[r2SCAN+rVV10] MgHg4Te5 [P3m1]: ΔEf = -0.32 eV atom⁻¹
[r²SCAN] S5SnTb2 [Pbam]: ΔEf = -1.68 eV atom⁻¹
[r²SCAN] GaYb [Pm-3m]: ΔEf = -0.61 eV atom⁻¹
[r²SCAN] IrLaO3 [Pnma]: ΔEf = -2.23 eV atom⁻¹
[r²SCAN] AgCuAl2S4 [I-42m]: ΔEf = -0.90 eV atom⁻¹
[r2SCAN+U] CaCoO8P2Sr [P-1]: ΔEf = -2.83 eV atom⁻¹
[r2SCAN+rVV10] Te2V3 [I4/mmm]: ΔEf = -0.26 eV atom⁻¹
[r²SCAN] Y3BiO7 [Cmcm]: ΔEf = -2.99 eV atom⁻¹
[r2SCAN+rVV10] CdHgSe2 [P3m1]: ΔEf = -0.47 eV atom⁻¹
[r2SCAN+U] doubly ordered perovskite HoNaNiO6W: ΔEf = -2.55 eV atom⁻¹
[r²SCAN] M′-type samarium tantalate: ΔEf = -3.54 eV atom⁻¹
[r2SCAN+U+rVV10] NH4Co(HCO2)Cl2 [C2/c]: ΔEf = -0.88 eV atom⁻¹